DFT results

Formula & Space group & Case & Functional & Remark & Substitution energy [eV] \\
\hline
MnCrVTi & P4mm & tungsten-on-manganese substitution, 1/8 substitution & HSE06 & - & -0.60 \\
TiTlCs2Br6 & I4/mmm & selenium-on-bromine substitution, 1/18 substitution & r2SCAN & doubtful: it includes the strain energy of another functional's geometry & 0.44 \\
SnTi2ZrS8 & P2/m & gallium-on-tin substitution, 1/4 substitution & r²SCAN+D3(BJ) & - & 0.32 \\
CrO2F2 & P21/c & sulfur-on-oxygen substitution (site 1 of 2), 1/16 substitution & rVV10 & doubtful: a label or description may not fit the structure that was computed & 2.04 \\